DFT results

crystal & theory & remark & result \\
\hline
amorphous Ge10Se57S33 & r²SCAN with HSE06's shift & a learned potential made the glass; this method failed a lab check: Tauc gap, between like materials & theoretical Tauc gap 1.837 eV \\
amorphous Si66Y34 oxynitride with 58% N & r²SCAN with HSE06's shift & a learned potential made the glass & theoretical Tauc gap 4.446 eV; refractive index at 633 nm 1.995 \\
amorphous Ta67Hf23Zr10 oxide & r²SCAN with HSE06's shift & a learned potential made the glass & theoretical Tauc gap 4.702 eV; refractive index at 633 nm 2.121 \\
amorphous Si29Te71 oxide & r²SCAN with HSE06's shift & a learned potential made the glass & theoretical Tauc gap 3.704 eV; refractive index at 633 nm 2.006 \\
melt-quenched amorphous Hf0.68Al0.32O1.84 & r²SCAN with HSE06's shift & a learned potential made the glass & theoretical Tauc gap 5.643 eV; refractive index at 633 nm 1.984 \\
melt-quenched amorphous Ge0.2Sb0.31S0.49 & r²SCAN with HSE06's shift & a learned potential made the glass; this method failed a lab check: Tauc gap, between like materials & theoretical Tauc gap 1.063 eV \\
melt-quenched amorphous In0.58Sn0.31Si0.06W0.05O1.76 & r²SCAN with HSE06's shift & a learned potential made the glass & theoretical Tauc gap 2.669 eV; refractive index at 633 nm 2.074 \\
amorphous Si92B8 oxynitride with 92% N & r²SCAN with HSE06's shift & a learned potential made the glass & theoretical Tauc gap 4.349 eV; refractive index at 633 nm 1.997 \\
melt-quenched amorphous Hf0.5Ti0.32La0.18O1.91 & r²SCAN with HSE06's shift & a learned potential made the glass & theoretical Tauc gap 4.405 eV; refractive index at 633 nm 2.164 \\
amorphous Al72Si18Y10 oxide & r²SCAN with HSE06's shift & a learned potential made the glass & theoretical Tauc gap 6.084 eV; refractive index at 633 nm 1.678 \\
melt-quenched amorphous SiBCaOxNy (Si:B:Ca = 62:28:10, O:N = 42:58) & r²SCAN with HSE06's shift & a learned potential made the glass & theoretical Tauc gap 4.749 eV; refractive index at 633 nm 1.785 \\
B14Si10.9P9.2O65.9 glass & r²SCAN with HSE06's shift & a learned potential made the glass & theoretical Tauc gap 7.715 eV; refractive index at 633 nm 1.483 \\
melt-quenched amorphous Hf0.81Mg0.19O1.81 & r²SCAN with HSE06's shift & a learned potential made the glass & theoretical Tauc gap 5.519 eV; refractive index at 633 nm 2.037 \\
melt-quenched amorphous Ta0.57Ga0.31Hf0.12O2.13 & r²SCAN with HSE06's shift & a learned potential made the glass & theoretical Tauc gap 4.942 eV; refractive index at 633 nm 2.011 \\
melt-quenched amorphous Ge0.22Te0.7Se0.08 & r²SCAN with HSE06's shift & a learned potential made the glass; this method failed a lab check: Tauc gap, between like materials & theoretical Tauc gap 0.676 eV \\
melt-quenched amorphous Ti0.3Al0.29Hf0.25Sr0.16O1.695 & r²SCAN with HSE06's shift & a learned potential made the glass & theoretical Tauc gap 4.514 eV; refractive index at 633 nm 1.958 \\